DFT results

[GW (G0W0 from r2SCAN)] ScAl3C3 (P63/mmc, hexagonal), start: r²SCAN: computed energy gap = 1.0 eV
[DFT-HSE06] Ge4As2Te7 (R3m, rhombohedral): computed energy gap = 0.3 eV
[DFT-HSE06] Lu2HfS5 (C2/m, monoclinic): computed energy gap = 2.6 eV
[r2SCANh] La11TcTe11S6I (Cm, monoclinic): computed energy gap = 0.9 eV
[DFT-HSE06] Na2Ba3Bi2Zn2Zr2O7 (I4/mmm, tetragonal) (remark: without spin-orbit coupling): computed energy gap = 0.6 eV
[DFT-HSE06] ordered Ge0.1Si0.9 (P-4, tetragonal): computed energy gap = 1.1 eV
[r2SCANh] ScHf11N16 (P2, monoclinic): computed energy gap = 2.1 eV
[DFT-HSE06] CaMg3Ni2H8 (C2/c): computed energy gap = 2.0 eV
[r2SCANh] IrSiS (P21/c, monoclinic): computed energy gap = 1.8 eV
[r2SCANh] Cu2InGaO4 (P-3m1): computed energy gap = 1.6 eV
[DFT-HSE06] Cs3Ga2AsSe3 (Pnma, orthorhombic): computed energy gap = 2.3 eV
[DFT-r2SCAN] Rb2O2 (P-62m, hexagonal): computed energy gap = 2.5 eV
[DD-r2SCANH with spin-orbit coupling] Th2Pa2O9 (P-3m1, trigonal): computed energy gap = 5.0 eV
[DFT-PBEsol] Hf2ZrPbB5 (P-6m2, hexagonal): computed energy gap = 0.0 eV
[DFT-HSE06] PbCd2S3 (Pmn21, orthorhombic): computed energy gap = 2.1 eV
[DFT-HSE06] Ca2YMg2Ge2O8(AsO4) (I41/acd): computed energy gap = 5.0 eV
[DFT-HSE06] Ba3H2Si2O6 (P-3m1): computed energy gap = 5.8 eV
[DFT-HSE06] Si2PNCl2 (P3, trigonal): computed energy gap = 3.7 eV
[optB86b-vdW] LiIrSn2 (Fm-3m): computed energy gap = 0.0 eV
[r2SCAN+rVV10] Ra21Hg14Sb4 (Fmmm): computed energy gap = 0.0 eV
[DFT-r2SCAN] Ba4IrO7 (Pc, monoclinic): computed energy gap = 1.0 eV
[DFT-r2SCAN] Na4RuIr3Ge4 (Pm, monoclinic): computed energy gap = 0.0 eV
[DFT-r2SCAN] Rb6Ta5V5O28 (Pm, monoclinic): computed energy gap = 2.2 eV
[DFT-HSE06] BaCdAlF7 (P2/c, monoclinic): computed energy gap = 7.2 eV